According to DFT (PBEsol), L12 Ni3Sn in Pm-3m has a density of states within about 0.2 eV of the Fermi level of 0.690 states/eV per atom and a mean Fermi velocity of 1.482 10⁵ m/s.
At the DFT (PBEsol) level, TiRh2Ge2 in I4/mmm ((001) biaxial strain, ε = +3%) shows a volume of 16 Å³ per atom.
According to r2SCAN+rVV10, Zr2SSe2Te in P3m1 has a density of 5.211 g/cm³, a mean distance to the nearest neighbour of 2.684 Å, a lattice constant a of 3.808 Å, a lattice constant c of 12.69 Å and a mean distance from the Zr site to its first shell of neighbours of 2.648 Å.
According to OFR2, ZrAuZn4 in P6/mmm has a volume of 16 Å³ per atom.
According to PET-OMat-S (machine-learned potential), Sc2RuPd in P4/mmm (using the Sc2RuNi cell parameters) has a lowest optical phonon at the zone centre (negative if imaginary) of 136.7 cm⁻¹.
At the DFT (r2SCAN) level, Cu2InGaS4 in I-4 shows a formation energy of -0.7 eV per atom.
At the DFT (PBEsol) level, InPS3Se in P1 (remark: doubtful) shows a mean electron effective mass of 0.30 electron masses.
At the DFT-LDA level, In4Bi in P-3m1 shows a formation energy of 0.0 eV per atom.
At the MACE-MPA-0 (machine-learned potential) level, SrPbP in P4/nmm shows a volume of 31 Å³ per atom.
At the hybrid DFT (HSE06) level, ScBi2InO6 in R3 shows a calculated band gap of 4.1 eV.
According to DFT (r2SCAN), GaAl4Sb3As2 in R3m (remark: doubtful: the gap is so narrow that the bands may be inverted) has a mean electron effective mass of 0.09 electron masses.
According to rSCAN, CsRb2At3 in P-3m1 has a calculated smallest direct gap of 3.487 eV.
According to DFT (r2SCAN), WTiZrSnS8 in P-1 (remark: without LO-TO splitting) has a highest zone-center phonon frequency of 361 cm⁻¹.
At the DFT (r2SCAN) level, RbK4CuO2S in P4/mmm shows a lowest optical phonon at the zone centre (negative if imaginary) of 52.95 cm⁻¹, a mean electronic relative permittivity of 3.001 and a long-wavelength refractive index (mean over directions) of 1.732.
At the DFT (r2SCAN) level, BaAu2ZnGa in I-4m2 shows a density of states within about 0.2 eV of the Fermi level of 0.463 states/eV per atom, a Drude plasma energy (mean over directions) of 4.695 eV, a Drude plasma energy (in the basal plane) of 5.244 eV, a Drude plasma energy (along c) of 3.336 eV, a resistivity times mean free path, ρλ (mean over directions) of 16.09 10⁻¹⁶ Ω m² and a resistivity times mean free path, ρλ (in the basal plane) of 12.67 10⁻¹⁶ Ω m².
At the PET-OMat-S (machine-learned potential) level, potassium lanthanum sulfide (KLaS2) in R-3m (-1.5% axial strain in the [1-100] direction) (remark: without LO-TO splitting) shows a highest zone-center phonon frequency of 236 cm⁻¹.
At the HISS level, Cu3AsS4 in P-43m (-1% axial strain in the [110] direction) shows an energy relative to the unstrained cell of 0.556 meV/atom and a uniaxial stress, positive in tension of -0.977 GPa.
At the DFT (r2SCAN) level, Zn6Se5S in P31m shows a density of 5.106 g/cm³, a mean distance to the nearest neighbour of 2.405 Å, a lattice constant a of 6.871 Å, a lattice constant c of 6.516 Å, a mean distance from S to its 4 nearest neighbours of 2.349 Å and a mean distance from Se to its 4 nearest neighbours of 2.452 Å.
At the DFT (r2SCAN) level, epsilon-iron monosilicide in P213 ((001) biaxial strain, ε = +3%) shows an energy relative to the unstrained cell of 26.82 meV/atom and a mean in-plane stress, positive in tension of 12.75 GPa.
According to hybrid DFT (HSE06), barium iron tantalate (Ba2FeTaO6) in Fm-3m (remark: not the ground state) has a lowest optical phonon at the zone centre (negative if imaginary) of 123.5 cm⁻¹.
At the DFT-LDA level, InAl6P6As in R3m shows a mean electron effective mass of 0.33 electron masses.
At the vdW-DF-cx level, La2InSi2 in Immm shows a volume of 25 Å³ per atom.
According to MACE-MPA-0 (machine-learned potential), Zr2FeRh in P4/mmm has a lowest optical phonon at the zone centre (negative if imaginary) of 83.23 cm⁻¹.
At the DFT (PBEsol) level, Li2IrGa in F-43m shows an electron-phonon coupling constant λ of 0.269 and an electrons' mean free path at 300 K of 15.88 nm.
According to MACE-MPA-0 (machine-learned potential), Ag2ZnSiS2Te2 in Fmm2 has a formation energy of -0.3 eV per atom.
At the TPSS level, Ti4B2PSe in P-6m2 shows a calculated band gap of 0.0 eV.
According to DFT (r2SCAN), La2W4SiGe3C2 in I4mm (-0.8% uniaxial strain along [110]) has a density of states within about 0.4 eV of the Fermi level of 0.405 states/eV per atom, an energy relative to the unstrained cell of 1.342 meV/atom and a uniaxial stress, positive in tension of -3.112 GPa.
At the r2SCANh level, FeScF6 in R-3 shows a volume of 14 Å³ per atom.
According to TM, Ta4NbMo2 in Cmmm has a density of states within about 0.4 eV of the Fermi level of 0.899 states/eV per atom and an energy of mixing from Ta4Nb3 and Ta4Mo3 in the P6/mmm structure of -6.142 meV/atom.
According to PBEsol+DMFT, Hf2Ti2AsSb in I4mm has a largest lasting moment of a d shell in the paramagnet of 0.218 μB, a largest instantaneous moment of a d shell of 1.654 μB and a mass enhancement of the quasiparticles of 1.207.
At the DFT (r2SCAN) level, AgAl2O3Br in Cm (using the AgAl2O3I cell parameters) shows a mean distance to the nearest neighbour of 1.947 Å and a mean distance from the Br site to its 2 nearest neighbours of 2.590 Å.
According to HSE12, Sc3ZrO in Pm-3m has a density of states within about 0.2 eV of the Fermi level of 0.859 states/eV per atom.